{"compound": "tetragonal YPd7Bi2", "space_group": "I4/mmm, #139", "method": "DFT-r2SCAN", "free-carrier plasma frequency [eV]": 3.75, "Fermi-surface rms average of vF [×10⁵ m/s]": 6.22, "figure of merit ρ0λ [×10⁻¹⁶ Ω m²]": 23.6, "minimum plasma energy ħω_p [eV]": 3.69, "Drude plasma energy (maximum over directions) [eV]": 3.88, "ρ0λ along the best axis [×10⁻¹⁶ Ω m²]": 23.1}
{"compound": "trigonal Sr3Al2TiO9", "space_group": "P-3m1, #164", "method": "DFT-r2SCAN", "free-carrier plasma frequency [eV]": 2.10, "Fermi-surface rms average of vF [×10⁵ m/s]": 2.26, "figure of merit ρ0λ [×10⁻¹⁶ Ω m²]": 28.3, "minimum plasma energy ħω_p [eV]": 1.79, "Drude plasma energy (maximum over directions) [eV]": 2.24, "ρ0λ along the best axis [×10⁻¹⁶ Ω m²]": 25.3}
{"compound": "tetragonal Sc3NbRh4", "space_group": "P4/mmm, #123", "method": "DFT-r2SCAN", "free-carrier plasma frequency [eV]": 4.46, "Fermi-surface rms average of vF [×10⁵ m/s]": 4.51, "figure of merit ρ0λ [×10⁻¹⁶ Ω m²]": 12.4, "minimum plasma energy ħω_p [eV]": 3.85, "Drude plasma energy (maximum over directions) [eV]": 5.48, "ρ0λ along the best axis [×10⁻¹⁶ Ω m²]": 9.30}
{"compound": "orthorhombic La2AuSe", "space_group": "Cmcm, #63", "method": "r2SCAN+rVV10", "free-carrier plasma frequency [eV]": 3.15, "Fermi-surface rms average of vF [×10⁵ m/s]": 4.39, "figure of merit ρ0λ [×10⁻¹⁶ Ω m²]": 22.8, "minimum plasma energy ħω_p [eV]": 1.41, "Drude plasma energy (maximum over directions) [eV]": 3.85, "ρ0λ along the best axis [×10⁻¹⁶ Ω m²]": 16.0}
{"compound": "orthorhombic Ca3Cu4Si4", "space_group": "Immm, #71", "method": "DFT-r2SCAN", "free-carrier plasma frequency [eV]": 4.46, "Fermi-surface rms average of vF [×10⁵ m/s]": 6.04, "figure of merit ρ0λ [×10⁻¹⁶ Ω m²]": 15.4, "minimum plasma energy ħω_p [eV]": 3.73, "Drude plasma energy (maximum over directions) [eV]": 5.00, "ρ0λ along the best axis [×10⁻¹⁶ Ω m²]": 12.6}
{"compound": "tetragonal Sc3MgZn4", "space_group": "I4/mmm, #139", "method": "DFT-r2SCAN", "free-carrier plasma frequency [eV]": 3.42, "Fermi-surface rms average of vF [×10⁵ m/s]": 4.56, "figure of merit ρ0λ [×10⁻¹⁶ Ω m²]": 21.2, "minimum plasma energy ħω_p [eV]": 3.34, "Drude plasma energy (maximum over directions) [eV]": 3.58, "ρ0λ along the best axis [×10⁻¹⁶ Ω m²]": 18.3}
{"compound": "monoclinic Y2MgIr2", "space_group": "C2/c, #15", "method": "DFT-r2SCAN", "free-carrier plasma frequency [eV]": 2.19, "Fermi-surface rms average of vF [×10⁵ m/s]": 3.32, "figure of merit ρ0λ [×10⁻¹⁶ Ω m²]": 37.6, "minimum plasma energy ħω_p [eV]": 2.06, "Drude plasma energy (maximum over directions) [eV]": 2.26, "ρ0λ along the best axis [×10⁻¹⁶ Ω m²]": 33.8}
{"compound": "Fe2Pt3Cu", "space_group": "P4/mmm", "method": "DFT-r2SCAN", "free-carrier plasma frequency [eV]": 6.69, "Fermi-surface rms average of vF [×10⁵ m/s]": 6.30, "figure of merit ρ0λ [×10⁻¹⁶ Ω m²]": 8.04, "minimum plasma energy ħω_p [eV]": 6.03, "Drude plasma energy (maximum over directions) [eV]": 6.99, "ρ0λ along the best axis [×10⁻¹⁶ Ω m²]": 6.81}
{"compound": "Y3Zn9Sn2", "space_group": "Immm", "method": "DFT-r2SCAN", "free-carrier plasma frequency [eV]": 3.97, "Fermi-surface rms average of vF [×10⁵ m/s]": 5.82, "figure of merit ρ0λ [×10⁻¹⁶ Ω m²]": 19.7, "minimum plasma energy ħω_p [eV]": 3.43, "Drude plasma energy (maximum over directions) [eV]": 4.70, "ρ0λ along the best axis [×10⁻¹⁶ Ω m²]": 15.0}
{"compound": "cubic CaLa3As4", "space_group": "Pm-3m, #221", "method": "r2SCAN+rVV10", "free-carrier plasma frequency [eV]": 2.83, "Fermi-surface rms average of vF [×10⁵ m/s]": 3.66, "figure of merit ρ0λ [×10⁻¹⁶ Ω m²]": 23.1}
{"compound": "C36 NbZn2", "space_group": "P63/mmc, #194", "method": "DFT-r2SCAN", "free-carrier plasma frequency [eV]": 2.49, "Fermi-surface rms average of vF [×10⁵ m/s]": 3.61, "figure of merit ρ0λ [×10⁻¹⁶ Ω m²]": 31.6, "minimum plasma energy ħω_p [eV]": 2.48, "Drude plasma energy (maximum over directions) [eV]": 2.52, "ρ0λ along the best axis [×10⁻¹⁶ Ω m²]": 30.1}
{"compound": "orthorhombic Sr2Pt5Au5", "space_group": "Pmmm, #47", "method": "DFT-r2SCAN", "free-carrier plasma frequency [eV]": 4.11, "Fermi-surface rms average of vF [×10⁵ m/s]": 6.07, "figure of merit ρ0λ [×10⁻¹⁶ Ω m²]": 18.9, "minimum plasma energy ħω_p [eV]": 3.48, "Drude plasma energy (maximum over directions) [eV]": 4.86, "ρ0λ along the best axis [×10⁻¹⁶ Ω m²]": 15.4}
{"compound": "orthorhombic ZrTa5Nb6", "space_group": "Immm, #71", "method": "DFT-r2SCAN", "free-carrier plasma frequency [eV]": 6.53, "Fermi-surface rms average of vF [×10⁵ m/s]": 4.55, "figure of merit ρ0λ [×10⁻¹⁶ Ω m²]": 5.62, "minimum plasma energy ħω_p [eV]": 5.66, "Drude plasma energy (maximum over directions) [eV]": 7.33, "ρ0λ along the best axis [×10⁻¹⁶ Ω m²]": 4.47}
{"compound": "orthorhombic MnRh5Pt6", "space_group": "Immm, #71", "method": "DFT-r2SCAN", "free-carrier plasma frequency [eV]": 3.58, "Fermi-surface rms average of vF [×10⁵ m/s]": 2.46, "figure of merit ρ0λ [×10⁻¹⁶ Ω m²]": 10.5, "minimum plasma energy ħω_p [eV]": 3.10, "Drude plasma energy (maximum over directions) [eV]": 3.90, "ρ0λ along the best axis [×10⁻¹⁶ Ω m²]": 9.10}
{"compound": "antiperovskite La3AlC", "method": "DFT-r2SCAN", "free-carrier plasma frequency [eV]": 2.23, "Fermi-surface rms average of vF [×10⁵ m/s]": 3.03, "figure of merit ρ0λ [×10⁻¹⁶ Ω m²]": 32.5}
{"compound": "triclinic Ag5AuSe3", "space_group": "P-1, #2", "method": "DFT-r2SCAN", "free-carrier plasma frequency [eV]": 0.47, "Fermi-surface rms average of vF [×10⁵ m/s]": 2.64, "figure of merit ρ0λ [×10⁻¹⁶ Ω m²]": 637, "minimum plasma energy ħω_p [eV]": 0.27, "Drude plasma energy (maximum over directions) [eV]": 0.58, "ρ0λ along the best axis [×10⁻¹⁶ Ω m²]": 438}
{"compound": "trigonal K3YOs2O9", "space_group": "P-3m1, #164", "method": "DFT-r2SCAN", "free-carrier plasma frequency [eV]": 2.73, "Fermi-surface rms average of vF [×10⁵ m/s]": 3.66, "figure of merit ρ0λ [×10⁻¹⁶ Ω m²]": 24.8, "minimum plasma energy ħω_p [eV]": 1.04, "Drude plasma energy (maximum over directions) [eV]": 3.26, "ρ0λ along the best axis [×10⁻¹⁶ Ω m²]": 17.4}
{"compound": "orthorhombic TiPd8Al2", "space_group": "Immm, #71", "method": "DFT-r2SCAN", "free-carrier plasma frequency [eV]": 3.90, "Fermi-surface rms average of vF [×10⁵ m/s]": 4.47, "figure of merit ρ0λ [×10⁻¹⁶ Ω m²]": 16.3, "minimum plasma energy ħω_p [eV]": 3.41, "Drude plasma energy (maximum over directions) [eV]": 4.28, "ρ0λ along the best axis [×10⁻¹⁶ Ω m²]": 15.0}
{"compound": "tetragonal Ag6GeO4(SeO4)", "space_group": "I41/amd, #141", "method": "DFT-r2SCAN", "free-carrier plasma frequency [eV]": 0.35, "Fermi-surface rms average of vF [×10⁵ m/s]": 1.54, "figure of merit ρ0λ [×10⁻¹⁶ Ω m²]": 709, "minimum plasma energy ħω_p [eV]": 0.34, "Drude plasma energy (maximum over directions) [eV]": 0.35, "ρ0λ along the best axis [×10⁻¹⁶ Ω m²]": 676}
{"compound": "Ba2Pd6As3", "space_group": "P-62m", "method": "DFT-r2SCAN", "free-carrier plasma frequency [eV]": 2.44, "Fermi-surface rms average of vF [×10⁵ m/s]": 4.47, "figure of merit ρ0λ [×10⁻¹⁶ Ω m²]": 38.5, "minimum plasma energy ħω_p [eV]": 2.31, "Drude plasma energy (maximum over directions) [eV]": 2.68, "ρ0λ along the best axis [×10⁻¹⁶ Ω m²]": 27.6}
{"compound": "monoclinic Mn2Rh4Ir3", "space_group": "C2/m, #12", "method": "DFT-r2SCAN", "free-carrier plasma frequency [eV]": 3.04, "Fermi-surface rms average of vF [×10⁵ m/s]": 2.26, "figure of merit ρ0λ [×10⁻¹⁶ Ω m²]": 13.1, "minimum plasma energy ħω_p [eV]": 2.68, "Drude plasma energy (maximum over directions) [eV]": 3.34, "ρ0λ along the best axis [×10⁻¹⁶ Ω m²]": 10.8}
{"compound": "tetragonal Ca2YIn9", "space_group": "P4/mmm, #123", "method": "DFT-r2SCAN", "free-carrier plasma frequency [eV]": 6.18, "Fermi-surface rms average of vF [×10⁵ m/s]": 9.14, "figure of merit ρ0λ [×10⁻¹⁶ Ω m²]": 12.6, "minimum plasma energy ħω_p [eV]": 6.01, "Drude plasma energy (maximum over directions) [eV]": 6.26, "ρ0λ along the best axis [×10⁻¹⁶ Ω m²]": 12.2}
{"compound": "monoclinic Ni2Rh3Pt4", "space_group": "C2/m, #12", "method": "DFT-r2SCAN", "free-carrier plasma frequency [eV]": 4.91, "Fermi-surface rms average of vF [×10⁵ m/s]": 3.35, "figure of merit ρ0λ [×10⁻¹⁶ Ω m²]": 7.74, "minimum plasma energy ħω_p [eV]": 4.25, "Drude plasma energy (maximum over directions) [eV]": 5.29, "ρ0λ along the best axis [×10⁻¹⁶ Ω m²]": 6.96}
{"compound": "tetragonal LaGeSi", "space_group": "I-4m2, #119", "method": "DFT-r2SCAN", "free-carrier plasma frequency [eV]": 4.76, "Fermi-surface rms average of vF [×10⁵ m/s]": 6.13, "figure of merit ρ0λ [×10⁻¹⁶ Ω m²]": 14.7, "minimum plasma energy ħω_p [eV]": 4.54, "Drude plasma energy (maximum over directions) [eV]": 5.17, "ρ0λ along the best axis [×10⁻¹⁶ Ω m²]": 13.3}